First-principles data

La5Ru2Bi (space group I4/mcm); DFT-r2SCAN; formation energy: -0.54 eV per atom
LaMg2GaGe (space group I4mm); DFT-r2SCAN; formation energy: -0.57 eV per atom
Ta2CrB6 (space group P6/mmm); DFT-r2SCAN; formation energy: -0.60 eV per atom
SrCa4Sn15 (space group P4/mmm); DFT-r2SCAN; formation energy: -0.36 eV per atom
LaZn3Ge (space group Cmcm); DFT-r2SCAN; formation energy: -0.53 eV per atom
SrCaFeO4 (space group I4mm); r2SCAN+U; formation energy: -2.51 eV per atom
ReSbOF10 (space group Cmmm); r2SCAN+rVV10; formation energy: -2.36 eV per atom
BaAu2O2 (space group I4_1/amd); DFT-r2SCAN; formation energy: -1.27 eV per atom
Dy3Si3O10F (space group P2_1/c); DFT-r2SCAN; formation energy: -3.58 eV per atom
Ti11Ir4Ga9 (space group Cmmm); DFT-r2SCAN; formation energy: -0.65 eV per atom
Sr4PbO6 (space group R-3c); DFT-r2SCAN; formation energy: -2.49 eV per atom
Zr2Co2Ga (space group C2/c); DFT-r2SCAN; formation energy: -0.39 eV per atom
LiCdTeI (space group R3m); r2SCAN+rVV10; formation energy: -0.89 eV per atom
YHPo (space group P-6m2); DFT-r2SCAN; formation energy: -1.11 eV per atom
Fe4Au (space group I4/m); DFT-r2SCAN; formation energy: 0.04 eV per atom
Na2DyIO6 (space group P2_1/c); DFT-r2SCAN; formation energy: -1.85 eV per atom